Simulation summary

- monoclinic HfO2 in P21/c, iron interstitial defect, charge -1, spin 1/2, about C1 symmetry, nucleus: Hf with 7 O at 2.10 to 2.26 Å and 1 Fe at 2.70 Å, 2.7 Å from the atom with the most spin: hybrid DFT (HSE06) (remark: hardly checked against measurements for such a metal; the orbital term is left out, and may be large; the isotropic part lacks core polarization) isotropic component of the ¹⁷⁷Hf hyperfine tensor -5.49 MHz, axial part (A∥ − A_iso)/2 of the ¹⁷⁷Hf hyperfine tensor -3.85 MHz